Calculated properties

- MoHO2Br* + H* → MoO2Br* + H2* on Mo(110): r2SCAN+rVV10//rev-vdW-DF2 (remark: the same calculation in rev-vdW-DF2 missed its lab check) reaction barrier referenced to the separately adsorbed reactants 1.26 eV
- reaction Ru(Cp)* + O* → Ru(cyclo[CCHCHCHCH])* + OH* on Ru(10-15): RPBE//rev-vdW-DF2 (remark: the barrier may be far too high, as the path may not begin at the reactant's lowest pose) reaction barrier referenced to the separately adsorbed reactants 1.57 eV